Q: What does r2SCAN+U give for SrCoO3 in Pna21?
A: The effective mass of holes in the c direction is 3.8 m_0 and the a-axis hole mass m$_h$,a is 6.9 m_0.

Q: What does r2SCAN+rVV10 give for CsAg2IBr2 in P21/m?
A: The effective mass of holes in the c direction is 0.77 m_0, the hole effective mass along the b axis is 2.5 m_0 and the hole effective mass perpendicular to the bc plane is 38 m_0.

Task: estimate the DFT-r2SCAN result for Cu$_3$Sn(PO$_4$)$_4$ in Pm.
Answer: hole effective mass along the b axis 1.1 m_0 and hole effective mass perpendicular to the ab plane 4.3 m_0

Q: What does DFT-r2SCAN give for SrGe(BO$_3$)$_2$ in R$\bar{3}$?
A: The hole effective mass m$_h$* in the (001) plane is 3.3 m_0 and the effective mass of holes in the c direction is 10 m_0.